First-principles data

Task: estimate the MACE-MPA-0 (machine-learned potential) result for S2 Se6 Sn1 Ti1 Zr2 (P1) (remark: doubtful: it includes the strain energy of another functional's geometry).
Answer: enthalpy of mixing ΔH_mix from the Cm end members ZrSnSSe3 and ZrTiSSe3 11.29 meV/atom